DFT results

- BN (boron nitride) (#216), carbon–carbon defect pair (CB–CB), charge -1, spin 1/2, about C1 symmetry, nucleus: B with 4 N at 1.53 to 1.56 Å, 2.5 Å from the atom with the most spin: DD-PBE0 on HSE06 geometries (remark: this charge is never the stable one) isotropic ¹¹B hyperfine coupling a 16.7 MHz, axial ¹¹B hyperfine coupling b (A∥ = a + 2b) 1.73 MHz, net spin on the atom (in its Voronoi cell) 0.013 electrons